Computed values

At the r2SCAN level, Fe13Pb3 [Pm-3m, cubic] shows a formation energy per atom of 0.3 eV atom⁻¹.